First-principles data

HISS run on Sc2IrCo(110) slab (space group No. 225), slab thickness = 11.1 Å finished: net spin moment = 0.24 μB/atom
BEEF-vdW run on La3Cu2Sn2 (space group Immm), (100) surface, 10.9 Å film finished: net spin moment = 0.15 μB/atom